DFT results

We ran WC on Ba2SrTiAl2O9 in P-3m1, trigonal (remark: doubtful: it includes the strain energy of another functional's geometry) and found that its mixing energy relative to Sr3TiAl2O9 and Ba3TiAl2O9 in the P-3m1 structure is 5.533 meV/atom. When the (100) Ni3Al surface in Pmmn, orthorhombic (6.1 Å film) is calculated with WC (remark: doubtful: it includes the strain energy of another functional's geometry), the specific surface energy is 2.14 J/m2.